Simulation summary

transition state of the gas-phase ligand exchange Mo(CH2CHCH2)Cp(CO)2 + AlH(CH3)2 → MoHCp(CO)2 + Al(CH2CHCH2)(CH3)2, singlet path, step 1 of 2 | ωB97X-D3(BJ) | Mo-C internuclear distance for the bond broken in going from reactants to products 2.37 Å | Mayer bond order for the molybdenum–carbon bond that undergoes cleavage in the reaction 1.37 | Al-H internuclear distance for the bond broken in going from reactants to products 1.61 Å | Mayer bond order for the aluminum–hydrogen bond that undergoes cleavage in the reaction 0.65 | r(Mo–H) for the bond made in the reaction 2.33 Å | Mayer bond index of the Mo-H bond that the reaction creates 0.24